According to r2SCAN, CuGa<sub>2</sub>Si<sub>2</sub>N<sub>5</sub> (P2<sub>1</sub>) has a net spin moment of 0.00 μ_B/atom.
According to r²SCAN+rVV10, LaNbF7 (P21/c) has a net spin moment of 0.00 μ_B/atom.
At the r2SCAN level, Y<sub>3</sub>Fe<sub>4</sub>Si<sub>6</sub> (Cmmm) shows a net spin moment of 0.00 μ_B/atom.
At the r²SCAN+U level, FeAl<sub>2</sub>VO<sub>6</sub> (R3) shows a net spin moment of 0.30 μ_B/atom.
According to HSE06, Rb<sub>2</sub>CrSe<sub>2</sub> (Immm) has a net spin moment of 0.00 μ_B/atom.
At the r2SCAN level, tetragonal LiYO<sub>2</sub> shows a net spin moment of 0.00 μ_B/atom.
At the r2SCAN level, PdRu<sub>2</sub>O<sub>4</sub> (P2<sub>1</sub>/c) shows a net spin moment of 0.00 μ_B/atom.
According to r²SCAN+rVV10, Hg3As4O12I2 (P-1) has a net spin moment of 0.00 μ_B/atom.